{"compound": "Sc₂IrAgAl₄", "space_group": "Amm2, orthorhombic", "method": "RPA@r2SCAN", "formation energy [eV/atom]": -0.60}
{"compound": "C₁₇H₁₀N₅O₈Se₄", "space_group": "P-1, triclinic", "method": "optB88-vdW", "remark": "doubtful: it includes the strain energy of another functional's geometry", "formation energy [eV/atom]": -0.12}
{"compound": "Sr4Si3O10", "space_group": "I4/mmm", "method": "TPSS", "remark": "doubtful: it includes the strain energy of another functional's geometry", "formation energy [eV/atom]": -2.88}
{"compound": "Fe₂BiSbO₈", "space_group": "Immm, orthorhombic", "method": "PBEsol", "formation energy [eV/atom]": -1.18}
{"compound": "Be₈HfTa₃", "space_group": "Fmmm, orthorhombic", "method": "PBEsol+SOC", "formation energy [eV/atom]": -0.18}
{"compound": "Na₂AgAuTe₂", "space_group": "P-6m2, hexagonal", "method": "PET-OMat-S (machine-learned potential)", "formation energy [eV/atom]": -0.54}
{"compound": "Ba3Ni", "space_group": "Cmmm", "method": "LDA", "remark": "doubtful: it includes the strain energy of another functional's geometry", "formation energy [eV/atom]": 0.10}
{"compound": "Lu₂NO", "space_group": "Imma, orthorhombic", "method": "r²SCAN", "formation energy [eV/atom]": -2.60}
{"compound": "Pb₃HgS₄", "space_group": "P-43m, cubic", "method": "SCAN", "formation energy [eV/atom]": -0.31}
{"compound": "Lu₂Co₃NiSi₄", "space_group": "I2₁2₁2₁, orthorhombic", "method": "r2SCAN+rVV10", "remark": "doubtful: it includes the strain energy of another functional's geometry", "formation energy [eV/atom]": -0.79}
{"compound": "BaSrY₂O₅", "space_group": "P-1, triclinic", "system": "P-1 order with 100% unlike pairs", "method": "HSE06", "formation energy [eV/atom]": -3.27}
{"compound": "Ge₂Sn₇C", "space_group": "Imm2, orthorhombic", "method": "PET-OMat-S (machine-learned potential)", "formation energy [eV/atom]": 0.38}
{"compound": "AlNi₂Cu₅", "space_group": "C2/m, monoclinic", "method": "PET-OMat-S (machine-learned potential)", "formation energy [eV/atom]": -0.13}
{"compound": "AlPb₂NbO₆", "space_group": "Amm2, orthorhombic", "method": "r²SCAN", "formation energy [eV/atom]": -2.40}
{"compound": "V5AgC2", "space_group": "Immm", "method": "r2SCAN+SOC", "remark": "doubtful: it includes the strain energy of another functional's geometry", "formation energy [eV/atom]": -0.28}
{"compound": "NiGeSe₂", "space_group": "P4/nmm, tetragonal", "method": "rev-vdW-DF2", "formation energy [eV/atom]": 0.01}
{"compound": "L21 VNi₂Al", "method": "PBEsol", "formation energy [eV/atom]": -0.40}
{"compound": "BeHg₄Se₃Te₂", "space_group": "Imm2, orthorhombic", "method": "SevenNet-l3i5 (machine-learned potential)", "formation energy [eV/atom]": -0.23}
{"compound": "Hf5TaGeC3", "space_group": "P3m1", "method": "MACE-MPA-0 (machine-learned potential)", "formation energy [eV/atom]": -0.55}
{"compound": "WCo₂", "space_group": "C2/m, monoclinic", "method": "optB88-vdW", "remark": "doubtful: it includes the strain energy of another functional's geometry", "formation energy [eV/atom]": 0.00}
{"compound": "hafnium nitride (HfN)", "space_group": "P6₃/mmc, hexagonal", "system": "started as P63/mmc", "method": "SOGGA11", "formation energy [eV/atom]": -1.81, "experimental value": "HfN (B1, Fm-3m): formation enthalpy = -88.2 kcal/mol, or -1.91 eV/atom (298 K)"}
{"compound": "YScPt₂", "space_group": "P4/mmm, tetragonal", "method": "MS2", "remark": "doubtful: it includes the strain energy of another functional's geometry", "formation energy [eV/atom]": -1.15}
{"compound": "Mg₅ZnSTe₅", "space_group": "P3m1, trigonal", "method": "HSE06", "remark": "doubtful: it includes the strain energy of another functional's geometry", "formation energy [eV/atom]": -1.02}
{"compound": "Pb₂CdTe₃", "space_group": "I4/mmm, tetragonal", "method": "HSE06", "formation energy [eV/atom]": -0.42}
{"compound": "Ta₃NbW₂C₃", "space_group": "P3m1, trigonal", "system": "P3m1 order with 12% unlike pairs", "method": "PET-OMAD-S (machine-learned potential)", "formation energy [eV/atom]": -0.44}
{"compound": "PdAu₂Sn₄", "space_group": "R-3m, rhombohedral", "method": "r2SCAN-L", "remark": "doubtful: it includes the strain energy of another functional's geometry", "formation energy [eV/atom]": -0.15}
{"compound": "LiVNO", "space_group": "Pmmn, orthorhombic", "method": "RPA@r2SCAN", "remark": "doubtful: it includes the strain energy of another functional's geometry", "formation energy [eV/atom]": -1.68}
{"compound": "AlAs2GaN4", "space_group": "I-4", "method": "PET-OMat-S (machine-learned potential)", "formation energy [eV/atom]": 0.15}
{"compound": "Mg₃NbIr₄", "space_group": "I4/mmm, tetragonal", "method": "PBEsol", "formation energy [eV/atom]": -0.42}
{"compound": "C₂H₈CdI₂N₄Te₂", "space_group": "P2₁/c, monoclinic", "method": "r2SCAN+D3(BJ)", "formation energy [eV/atom]": -0.29}
{"compound": "In₃Ga₂BSb₆", "space_group": "P3m1, trigonal", "method": "LAK", "remark": "doubtful: it includes the strain energy of another functional's geometry", "formation energy [eV/atom]": -0.04}
{"compound": "TaMoW2", "space_group": "Fm-3m", "method": "PBEsol", "formation energy [eV/atom]": -0.08}